Computed values

compound	case	method	remark	result
free-standing HfO2 slab (parent phase: monoclinic P21/c, orientation: (-111), cation layers: 6)	bare, doped with 1 Al for Hf and 1 F for O per 44 Å² cell, dopants in the outermost cation layer	r2SCAN+rVV10	not checked against measurements	average ECN of Al 4.9; mean Al–ligand bond length 1.875 Å; average Bader charge on the aluminum atoms 2.50 e; mean number of cations bound to F 2; mean F–ligand bond length 2.210 Å; average Bader charge on the fluorine atoms -0.79 e
slab model of the orthorhombic Pca21 ZrO2 (100) surface (free-standing, 6 cation layers)	polar axis ∥ c, uncapped, 1×2 cell, Zr-site Al doping in the first subsurface cation plane, 2 Al and 1 O vacancy per 51 Å²	r2SCAN+rVV10	not checked against measurements; the doped film is only metastable	average ECN of Al 4.0; mean Al–ligand bond length 1.783 Å; average Bader charge on the aluminum atoms 2.48 e; Al–Al NN distance 4.65 Å; min. V_O–Al spacing 2.99 Å; average change in bond vectors far from the dopants 0.03 Å